HfTeS in P3m1
functional: rev-vdW-DF2
density ρ: 7.19 g/cc
energy relative to competing phases: 14 meV per atom
total DOS at the Fermi energy: 0.22 per eV per atom

ZrAuAl2 in P4/mmm, (212) surface
functional: DFT-r2SCAN
E_surf: 1.76 J m⁻²

(110)-oriented ZrCu₂Zn surface in #225
functional: the study of adsorption in HSE06+D4 (starting from r2SCAN's structures)
HSE06-D4 adsorption energy of CO: -2.67 eV

Sn₃S₄ in #12, neutral S vacancy defect (VS), S-rich
functional: HSE06+D3
formation energy: 1.48 eV

Rb₂SiAs₂ in #72
functional: DFT-HSE06
theoretical bandgap: 1.71 eV

(112)-oriented Ba₂₄RhSn₇O₄₀ surface in #82
functional: DFT-r2SCAN
remark: may be polar
E_surf: 0.63 J m⁻²

LiSr₂Ge₂ in #12
functional: DFT-r2SCAN
G: 25 GPa
Young's modulus of elasticity: 61 GPa

LiCuIn4 in I422, (101) surface
functional: DFT-r2SCAN
E_surf: 0.52 J m⁻²